| formula | space group | functional | calculated smallest direct band-gap energy Eg,dir [eV] |
|---|---|---|---|
| Sr2ZnS3 | Pnma | PBEsol | 2.21 |